CuAu-ordered CuInS2 [P-4m2] by DFT (r2SCAN) => density 4.74 g/cc, energy above the convex hull of competing phases -42 meV/atom, energy of cohesion 3.69 eV/atom; vs experiment: CuInS2 (roquesite, I-42d): density = 4.74 g/cm³ (X-ray density)
AlZr3N5 [C2/m] by DFT (r2SCAN) => ΔHf -1.73 eV/atom
V2NiH6 [I4/mmm] by the RPA on the volume (on r2SCAN's orbitals) => volume in the random-phase approximation 6.30 Å3/atom
YMo4N5 [P4/mmm] by r2SCAN+rVV10 => average volume per atom 11.7 Å3/atom
CoIrBe2 [Fm-3m] by DFT (r2SCAN) (remark: the magnetic order is undecided) => magnetization M 0.00 μB/atom
MnWO4(SeO3) [P-3] by r2SCAN+U+rVV10 (remark: the magnetic order is undecided) => largest atom-resolved magnetic moment 2.73 μB, magnetization 0.28 T, energy of the lowest non-ferromagnetic order relative to the ferromagnetic state 0.0 meV per magnetic atom
Cu2PtRuO5 [Pm] by DFT (r2SCAN) => average volume per atom 11.4 Å3/atom
V2MnCo3 [P-3m1] by r2SCAN+rVV10 => density 7.84 g/cc, energy above the convex hull of competing phases 12 meV/atom, energy of cohesion 4.90 eV/atom, DOS(EF) 0.71 per eV per atom
BePtSe3 [Cmcm] by r2SCAN+rVV10 => ΔHf -0.40 eV/atom
CaCuP4O12 [C2/c] by hybrid DFT (HSE06) => computed band gap 4.15 eV
ZrNb2Fe4Co [R3m] by DFT (r2SCAN) => bulk elastic modulus 160 GPa
MnInF3 [P2_13] by r2SCAN+U => bulk elastic modulus 56 GPa
BeCoAlO4 [Pnma] by r2SCAN+U => G 165 GPa, Young's modulus 402 GPa
Y2Mn2O3Se2 [I4/mmm] by DFT (r2SCAN) => largest atom-resolved magnetic moment 3.79 μB, magnetization 0.00 T, energy of the lowest non-ferromagnetic order relative to the ferromagnetic state -249 meV per magnetic atom
Ni2AlZr2N5 [I4/mmm] by DFT (r2SCAN) => largest atom-resolved magnetic moment 1.30 μB, magnetization 0.00 T, magnitude of the spin polarization at the Fermi level 0.00 %, energy of the lowest non-ferromagnetic order relative to the ferromagnetic state -120 meV per magnetic atom
gold monoiodide [P4_2/ncm] by r2SCANh => computed smallest valence-to-conduction band separation at the same k-point 2.97 eV, computed electronic band gap Eg with SOC included 2.55 eV, density 7.65 g/cc, energy above the convex hull of competing phases -65 meV/atom; vs experiment: density = 8.25 g/cm³ (293 K, pycnometry)
BeB2O4 [Pc] by G0W0 with the Bethe-Salpeter equation (from r2SCAN) => energy of the lowest-lying direct excitonic state at the G₀W₀+BSE level 10.88 eV, computed exciton binding energy Eb accounted for in the optical band gap 1.11 eV
CaMgGe2 [Pnma] by DFT (r2SCAN) => ΔHf -0.48 eV/atom
CaVHSiO4 [C2/c] by r2SCAN+U => bulk elastic modulus 114 GPa
Ba2Ag(PO4)2 [C2/m] by hybrid DFT (HSE06) => computed band gap 2.21 eV
BaFeN [Cmcm] by hybrid DFT (HSE06) => computed smallest valence-to-conduction band separation at the same k-point 0.29 eV
dichromium phosphide [Pnma] by DFT (PBEsol) => ΔHf -0.45 eV/atom
AlWO5 [P2_1/c] by r2SCAN+rVV10 (remark: the magnetic order is undecided) => magnetization M 0.07 μB/atom
Ba5TeS4 [R-3m], compare: mixture by RPBE => V0 (RPBE) 36.58 Å3/atom, E_form (GGA-RPBE) -2.000 eV/atom